Calculated properties

crystal, symmetry, functional, energy release (−ΔE) on reactive uptake of O2 [eV per molecule], O2 mass uptake (step 1) [%]
Al2Sr3As4, "C2/c, monoclinic", r2SCAN+rVV10, 9.63, 7.8
AgScP2Se6, P-31c, r2SCAN+rVV10, 6.82, 9.3